Simulation summary

Si(100)-(2×1), with one H on each dimer atom, band of the rock of CH2 bonded to C and N (mixed with the rock of CH3 bonded to C; one mode per cell) at the reacting site after the step Si-H* + Hf(NEtMe)4 → Si-NEtMe* + HfH(NEtMe)3, 1.2 nm² cell
functional: DFT (PBEsol)
remark: not checked against measurements; the product may have lower forms; rough, from few k-points
IR band intensity per simulation cell (sum over both field directions parallel to the surface): 4.8 km/mol

a-SiO₂ (4.1 OH/nm²), band of the symmetric Si-O stretch of O bonded to C and Si (mixed with the skeletal bend at Si bonded to C and three O; Si-C stretch of CH2 bonded to C and Si; one mode per cell) at the reacting site after the step O-H* + Si(nPr)(OMe)3 → O-Si(nPr)(OMe)2* + MeOH, 1.5 nm² supercell
functional: DFT (PBEsol)
remark: not checked against measurements; one small patch, and a learned potential made the glass; the product may have lower forms; rough, from few k-points
IR band intensity per simulation cell (sum over both field directions parallel to the surface): 130 km/mol